According to scalar-relativistic Hartree-Fock, an isolated pair of neutral Sb atoms (lowest electronic state found, relative to the separate atoms) (remark: not checked against measurements) has an interaction potential at an internuclear distance of 1.4 Å of 57.81 eV, an interaction potential at an internuclear distance of 1.5 Å of 39.10 eV, an interaction potential at an internuclear distance of 1.6 Å of 26.35 eV, an interaction potential at an internuclear distance of 1.8 Å of 11.36 eV, an interaction potential at an internuclear distance of 2 Å of 4.228 eV and an interaction potential at an internuclear distance of 2.2 Å of 1.134 eV.

According to r2SCAN + a wind-force scattering model, the jump of one solute Nb atom into a neighboring Ru vacancy in Ru (ruthenium metal) [P63/mmc, hexagonal] (migration path of 2.64 Å, initial-to-final site vector (0.33, 0.67, 0.5) in crystal coordinates) (remark: this method missed its lab check; its sign is often wrong in transition metals) has an electromigration wind-force coefficient K, Z*_wind × ρ, with j parallel to the jump vector (negative = force in the direction of electron flow) of 117 uOhm cm, an electron-wind coefficient K = Z*_wind ρ for current along c (negative for a push along the electron flow) of 108 uOhm cm and a K (Z_wind × ρ, electron wind), j ⊥ c, negative in the direction of electron flow of 134 uOhm cm.

According to r2SCAN meta-GGA, substitutional carbon on the silicon site neighboring substitutional oxygen on the nitrogen site (CSi–ON) in β-silicon nitride (lowest-energy configuration for each charge state) (remark: not checked against measurements) has an Ω_rel for q = -1 with EF at the valence-band maximum of -3.3 Å^3, a defect relaxation volume in charge state -1 at EF = E_CBM of -5.6 Å^3, a dE_f/dε_∥ ((001) biaxial strain, tension positive, charge state -1, EF = E_VBM) of 125 meV/%, a lowest slope of formation energy vs. tensile strain among defect orientations, uniaxial stress along [100], charge -1, Fermi level at the valence band maximum of 34 meV/% and a maximum strain derivative of the defect formation energy over orientations, uniaxial tension along [100], charge state -1, Fermi level at the VBM of 39 meV/%.

According to r2SCAN meta-GGA, an O atom (bonded to 1 Ga and 3 Zn; 2.95 Å from the defect) at an O vacancy (charge 0; the missing O was bonded to 1 In, 1 Ga and 2 Zn; nearest metals Ga at 1.6 Å, In at 1.7 Å, Zn at 2.4 Å, Zn at 2.5 Å and Zn at 3.5 Å) in amorphous multicomponent oxide with In, Ga and Zn cations in a mole ratio of 4:1:1 (remark: not checked against measurements; a learned potential made the glass; with the core hole its sign may differ) has an O 1s binding energy shift in the initial-state approximation, relative to the O mean in the pristine film of 0.16 eV and an initial-state O 1s core-level binding energy shift relative to the same atom in the defect-free structure of -0.12 eV.

According to transition-state theory with Eckart tunneling on ωB97M-V//ωB97X-D3(BJ), the gas-phase silylation Mo((CH3)3CN)2(N(CH3)2)2 + SiH4 → Mo((CH3)3CN)2(N(CH3)2)(SiH3) + HN(CH3)2 (remark: not checked against measurements) has a common logarithm of the high-pressure limiting rate coefficient in cm³ molecule⁻¹ s⁻¹ at 100 °C of -32.3, a common logarithm of the high-pressure limiting rate coefficient in cm³ molecule⁻¹ s⁻¹ at 200 °C of -28.4, a common logarithm of the high-pressure limiting rate coefficient in cm³ molecule⁻¹ s⁻¹ at 300 °C of -25.8 and a common logarithm of the high-pressure limiting rate coefficient in cm³ molecule⁻¹ s⁻¹ at 400 °C of -23.9.

According to r2SCAN meta-GGA, a-Ga-Zn-O (Ga:Zn = 1:5) containing an H_i defect (H bound to Ga/Zn at 1.60/1.76 Å, q = -1, no O closer to H than the one at 2.52 Å) (remark: a learned potential made the glass; this method's wavenumbers just missed their lab check) has a highest harmonic wavenumber of H of 1788 cm-1 and a Bader net charge on hydrogen of -0.43 e.

According to RPBE//rev-vdW-DF2, the reaction SiClN(CH3)2* → N(CH3)2* + SiCl* on Ru/Si-terminated CsCl-type RuSi(110) (remark: not checked against measurements) has a ΔrE for separately adsorbed species of 0.92 eV.

At the r2SCAN meta-GGA level, Cu at the Σ = 9 (221)[1-10] symmetric tilt grain boundary in fcc Rh (replacing Rh, 2.31 solute atoms per nm²) shows a shortest Cu–Rh interatomic distance of 2.61 Å, a net Bader charge of the Cu solute atom of 0.25 e and a normal expansion relative to the clean grain boundary of -0.03 Å.

At the RPA+rSE@PBEsol//r2SCAN+rVV10 level, SiH3(NMe2) adsorbed on a free monolayer of MoS2 (non-dissociative adsorption, θ = 0.72 nm⁻²) (remark: not checked against measurements) shows an E_slab+ads − E_slab − E_ads,free of -0.48 eV.

At the RPBE//r2SCAN+rVV10 level, the reaction NH3 → NH2* + H* (dissociative adsorption) on pristine amorphous InGaZnO4 (cell area 1.16 nm²) (remark: not checked against measurements; one patch of a glass that a learned potential made) shows an adsorption energy E_ads of the reactant (negative = exothermic) of -1.10 eV, a relative energy of the product (non-interacting reactants taken as zero) of -0.72 eV and a reaction energy (from the separated reactants to the product, at the best site found) of -1.02 eV.

At the transition-state theory on r2SCAN+rVV10 level, the reaction [C5H7O2]* + MoOCl4 → Cl* + [C5H7O2]MoOCl3* at a full inhibitor layer of acetylacetone (enol) (bound by Hacac → C5H7O2* + ½ H2; 3.4 per nm²) on clean TiN(100) surface (10 Pa gas pressure, 1.78 nm² cell) (remark: not checked against measurements; each molecule is taken to wait as the bound ion; from a constrained structure, not a true saddle; its electronic state is in doubt; the adsorbed precursor is ionized, so this holds only at about one per cell; the top may be a constrained point on the way into the layer; with estimated vibrations) shows a log₁₀ of the Arrhenius prefactor for the surface reaction starting from the adsorbed state, in s⁻¹, at 400 °C of 12.2 and a log10 k_fwd (k_fwd in s⁻¹, adsorbed reactant) at 400 °C of -4.6.

At the LAK on r2SCAN geometries level, a Zn atom (bonded to 5 O at 1.97 to 2.30 Å) in amorphous multicomponent oxide with In, Ga and Zn cations in a mole ratio of 2:2:1 (defect-free quenched configuration #4) (remark: such values missed their lab check; a learned potential made the glass) shows a nuclear quadrupole coupling constant C_Q of ⁶⁷Zn of 18.5 MHz.

At the r2SCAN-D4//ωB97X-D3(BJ) level, the gas-phase dissociative electron attachment e⁻ + tBu-amd → (CH3)2CNC(CH3)NC(CH3)3 + CH3⁻ (parent molecule: the neutral radical of the N,N'-di-tert-butylacetamidinato ligand) (remark: not checked against measurements) shows a 0 K thermochemical threshold energy of 0.80 eV.

According to transition-state theory on r2SCAN+rVV10, the reaction N-H* + Hf(NO3)4 → N-Hf(NO3)3* + HNO3 on NH2/NH3-terminated AlN(0001), with NH2 on 3/4 and NH3 on 1/4 of the topmost Al atoms (10 Pa gas pressure, 1.00 nm² cell) (remark: this method missed its lab check on sticking probabilities; a higher saddle may lie on the way; an upper limit; the adsorbed molecule has a nearly broken bond; the polar slab has an unscreened field) has an Arrhenius activation energy of the reaction from the adsorbed state at 250 °C of 1.81 eV, a log₁₀ of the Arrhenius prefactor for the surface reaction starting from the adsorbed state, in s⁻¹, at 250 °C of 13.6 and a log10 k_fwd (k_fwd in s⁻¹, adsorbed reactant) at 250 °C of -3.9.

At the PBE0-D3(BJ)/SMD//B3LYP-D4 level, the aqueous cleavage of the Si-N bond of Si(NH2)3-NH2 (a cluster model of silicon nitride) by H2PO4⁻ (3 further explicit waters, etchant at 1 mol/L, associative path) (remark: this method missed its lab check; the change with temperature is unreliable; ωB97M-V's Si-N barriers are far below those from measured etch rates) shows a log10(k_Eyring/s⁻¹) per bond at 80 °C with 1 mol/L etchant of 7.2 and a log10(k_Eyring/s⁻¹) per bond at 160 °C with 1 mol/L etchant of 6.5.

According to r2SCAN+rVV10, a C atom (bonded to 3 H and Si; C-Si 1.85 Å) of intact adsorbed SiMe2(NMe2)2 on dried amorphous SiO2, with strained, exposed Si and 1.4 free OH per nm² (coverage 0.69 per nm²) (remark: one small patch, and a learned potential made the glass; the surface is metastable, as it has a lower form) has a minimum C–H bond length of 1.09 Å, a longest C–H bond length of 1.10 Å and a vertical offset Δz from the highest non-H atom of the pre-adsorption surface of 1.3 Å.

At the a collision-limit estimate on r2SCAN-D4//PBE0-D3(BJ) level, the gas-phase reaction GaHCl2 → GaHCl + Cl (remark: not checked against measurements) shows an upper-limit estimate of log10(k∞ / s⁻¹) at T = 200 °C of -29.2, an upper-limit estimate of log10(k∞ / s⁻¹) at T = 300 °C of -21.1 and an upper-limit estimate of log10(k∞ / s⁻¹) at T = 400 °C of -15.5.

At the HSE06 on r2SCAN+rVV10 geometries level, antipolar orthorhombic (Pbca) Hf0.5Zr0.5O2 with Gd on 6.25% of the cation sites, Si on 3.12% of the cation sites and compensating vacancies on 1.56% of the O sites (stress-free, one quasi-random Zr15Hf14Gd2SiO63 cell) (remark: not checked against measurements; 4f levels left out) shows a computed Eg (counting any defect levels) of 5.48 eV.

According to PBE0-D3(BJ)//ωB97X-D3(BJ), the gas-phase dissociative ionization e⁻ + Nb(NtBu)H → Nb(NtBu) + H⁺ + 2 e⁻ (remark: not checked against measurements) has a 0 K thermochemical threshold energy of 16.32 eV.

At the PBEsol ΔSCF on r2SCAN+rVV10 geometries level, a C atom (in C6H6N; bonded to N and 2 C) of the adsorbed product of the step OH* + aniline → NHPh* + H2O on surface-hydroxylated m-HfO2(-111) (2.3 OH_t and 2.3 OH_br per nm²) (adsorbed at an areal density of 0.76/nm²) (remark: not checked against measurements; the product may have lower forms) shows a ΔBE(C 1s) vs. C bonded to N and 2 C in C6H5NH2(g) of -0.93 eV.

According to r2SCAN+rVV10, initially bare cubic TaN(100), after adsorbing 15.6 F per nm² (0.77 nm² cell) (remark: a rebuilt layer, which a real surface needn't reach; r2SCAN+rVV10's magnetism here may be an artefact; the slab may be too thin; the starting surface has a lower form) has a mean Bader charge before modification of surface Ta bonded to 1 F of the added atoms of 1.94 e, a q_Ta from Bader analysis, averaged over surface Ta with 1 bonded added F, after modification of 2.16 e, a mean d(Ta–N) of intact back bonds, pre-modification, surface Ta receiving 1 added F of 2.191 Å and a mean d(Ta–N) of intact back bonds, post-modification, surface Ta with 1 added F of 2.195 Å.

At the HSE06 on r2SCAN+rVV10 geometries level, (Gd, Nb) co-doped monoclinic HfO2 (P21/c) with 12.5% Gd and 12.5% Nb on the cation sites (fully relaxed, single Hf24Gd4Nb4O64 SQS) (remark: not checked against measurements) shows an energy above the polar orthorhombic phase (Pca2_1) of -39.4 meV per formula unit.

At the r2SCAN + a Boltzmann size-effect model level, ScNi [Pm-3m, cubic] ((001) single crystal, transport along [100], fully diffuse surface scattering (p = 0)) (remark: not checked against measurements; its bulk resistivity comes from a calculation that missed its lab check) shows a thin-film resistivity at 295 K and 5 nm thickness of 12.0 uOhm cm, a thin-film resistivity at 295 K and 10 nm thickness of 10.3 uOhm cm and a thin-film resistivity at 295 K and 20 nm thickness of 9.30 uOhm cm.

According to ωB97M-V//ωB97X-D3(BJ), the gas-phase dissociative ionization e⁻ + Pt(CO)2(SMe2) → Pt(CO)(SMe2)⁺ + CO + 2 e⁻ (remark: not checked against measurements; far from the other functionals) has a 0 K thermochemical threshold energy of 8.31 eV.